PBEsol ΔSCF on r2SCAN+rVV10 geometries gives an N atom (bonded to 3 C; one of 2 alike) of intact adsorbed 1,3-dimethylimidazol-2-ylidene on amorphous SiO2 bearing 4.1 OH groups per square nanometer (at a coverage of 0.69/nm²) (remark: not checked against measurements; one small patch, and a learned potential made the glass; the surface is metastable, as it has a lower form; at best metastable, as a reacted form is lower) a core-level N 1s binding-energy shift (relative to N bonded to 3 C in gaseous IMe) of 1.31 eV.